r2SCAN+rVV10 run on α-cristobalite SiO2(101) slab bearing 4.9 single silanols (≡Si-OH) per square nanometer of surface, gain peak (mostly the antisymmetric N-H stretch of NH2 bonded to N and Ru) in the infrared difference spectrum (after less before, reacting groups only, field normal to the surface, 20 cm-1 line width) of the step O-Ru(EtCp)* + N2H4 → O-Ru(NHNH2)* + EtCpH (earlier: Ru(EtCp)(dmpd) binds at O-H and loses dmpd as Hdmpd; dmpd = 2,4-dimethylpentadienyl), 1.6 nm² cell (remark: not checked against measurements; the product may have lower forms) finished: increase in I_IR per cell, reported as one line of the same peak amplitude = 12 km/mol